First-principles data

TiAl3 in No. 139, interstitial boron atom (B_i), energetically most favorable site, B supplied by B2H6 precursor, H2 given off by r2SCAN+rVV10 on rescaled r2SCAN geometries (remark: not checked against measurements) => solution energy (without zero-point energy) 0.96 eV, solution energy (with zero-point energy from r2SCAN) 0.61 eV
extra iridium atom in fluorosilicate glass (SiOF) with F content of 7%, q = +3, midgap Fermi level, mean over the most stable site in each supercell by PBEsol on r2SCAN geometries (remark: not checked against measurements; the glass is a bond-switching model) => solution energy (against bulk Ir) 12.03 eV, solution energy (against a free Ir atom) 3.65 eV